## beta-Si3N4 [P63/m], Si on N's site next to a vacancy of N, charge +1, spin 1/2, on the N site with 3 Si at a mean 1.73 Å and the N site with 3 Si at a mean 1.74 Å, about C1 symmetry, nucleus: Si with 1 N at 1.94 Å and 3 Si at 2.17 to 2.22 Å, part of the defect, 3.6 Å from the atom with the most spin
r2SCAN on HSE06 geometries results
remark: the isotropic part lacks core polarization
A_iso(²⁹Si): 9.68 MHz
²⁹Si anisotropic hyperfine parameter b (with A∥ = a + 2b): 1.10 MHz

## Si-I, Ge–vacancy pair, charge +1, spin 1/2, about Cs symmetry, nucleus: Si with 4 Si at 2.35 to 2.36 Å, 3.84 Å from the atom with the most spin, mean of 2 alike
r2SCAN on HSE06 geometries results
remark: sensitive to the k-mesh; the isotropic part lacks core polarization
A_iso(²⁹Si): -29.9 MHz
²⁹Si anisotropic hyperfine parameter b (with A∥ = a + 2b): -4.66 MHz

## 4H-SiC, complex formed by O at the C position and B at the C position, 4H polytype, charge 0, spin 1/2, on the hexagonal site of C and the quasi-cubic site of C, about Cs symmetry, nucleus: Si with 4 C at 1.88 to 1.89 Å, 2.91 Å from the atom with the most spin
hybrid DFT (HSE06) results
remark: the isotropic part lacks core polarization
A_iso(²⁹Si): -22.6 MHz
²⁹Si anisotropic hyperfine parameter b (with A∥ = a + 2b): -2.22 MHz

## α-quartz SiO2 [P3221], C on Si's site, charge +1, spin 1/2, about C1 symmetry, nucleus: Si with 4 O at 1.61 to 1.62 Å, 4.18 Å from the atom with the most spin
hybrid DFT (HSE06) results
remark: the isotropic part lacks core polarization
A_iso(²⁹Si): 1.11 MHz
²⁹Si anisotropic hyperfine parameter b (with A∥ = a + 2b): -0.17 MHz